{"compound": "orthorhombic AgAs2Mn5", "space_group": "Amm2", "method": "r²SCAN+rVV10", "volume [Å³/atom]": 16}
{"compound": "cubic GePd7", "space_group": "Fm-3m", "method": "r²SCAN", "volume [Å³/atom]": 15}